Simulation summary

Q: What does HISS give for interstitial O near the interface of amorphous HfO2 on amorphous In3GaZn2O8 (5.8 Å into the amorphous In3GaZn2O8 from interface 2, bonded to 1 O at charge +2, bonded to 1 Ga + 2 In + 1 Zn at charge -2) (remark: one site in one model; shallow levels aren't counted; includes a wider rearrangement of the stack; the defect moves or rebonds away from this site)?
A: The stable charge with the Fermi level at the VBM of amorphous In3GaZn2O8 is 2 e and the stable charge with the Fermi level at the CBM of amorphous In3GaZn2O8 is -2 e.